Computed values

* V6Mo2Mn (space group C2/m), (001)-oriented surface, thickness t = 12.6 Å: LDA vacuum work function 3.88 eV
* Au3Al2 (space group Pnma): r²SCAN+D4 (remark: doubtful) DOS within ~0.4 eV of E_F 0.210 states/eV per atom
* Y3PdAg2 (space group P4/mmm), (110)-oriented surface, thickness t = 10.0 Å: PBEsol surface energy per unit area 1.10 J m⁻²
* Ta2PTe7I2 (space group P1), far configuration: rVV10 defect–defect interaction energy (negative if attractive) -0.394 eV
* orthorhombic-I hafnium(IV) oxide (space group Pbca), (010)-oriented surface, thickness t = 5.0 Å: HISS+SOC E_vac − E_CBM 2.75 eV; vs experiment: HfO2 (phase not stated): electron affinity 2.7 eV
* PuAl4 (space group Imma), (100)-oriented surface, thickness t = 8.8 Å: LDA (remark: not the ground state; doubtful: it includes the strain energy of another functional's geometry) surface energy per unit area 1.43 J m⁻²
* rocksalt cadmium monoxide, S incorporated on the O sublattice (S(O)), substituted fraction x = 1/16: SevenNet-0 (machine-learned potential) substitution energy 1.65 eV
* NiCu2Sn4 (space group R-3m), (0001)-oriented surface, thickness t = 8.8 Å: PBEsol vacuum work function 4.07 eV
* TiCuAl (space group Amm2), neutral Ti vacancy (V(Ti)) (next to 5 Al, 7 Cu and 4 Ti), supercell of 36 atoms: r²SCAN mean outward relaxation of the nearest neighbours around the defect 0.003 angstrom, maximum host-atom displacement Δr_max 0.094 angstrom
* Ti2InS (space group R3m), neutral In vacancy, 28-atom cell: r²SCAN+D3(BJ)-ATM DOS within ~0.4 eV of E_F 0.786 states/eV per atom
* Zr5Fe4Co (space group P4/mmm), (110)-oriented surface, thickness t = 4.4 Å: HSE06 vacuum work function 3.87 eV
* MgLaSn (space group I4/mmm), neutral Sn vacancy (V(Sn)), supercell of 30 atoms: r²SCAN mean outward relaxation of the nearest neighbours around the defect 0.035 angstrom, maximum host-atom displacement Δr_max 0.044 angstrom